Simulation summary

r2SCAN run on Ga₁₀CuLa₂ (No. 139) finished: reflectivity (450 nm) = 64 %, reflectivity (550 nm) = 63 %, reflectivity (633 nm) = 64 %, reflectivity (650 nm) = 65 %
r2SCAN run on InPd₆Fe (No. 123) finished: reflectivity (450 nm) = 64 %, reflectivity (550 nm) = 66 %, reflectivity (633 nm) = 66 %, reflectivity (650 nm) = 66 %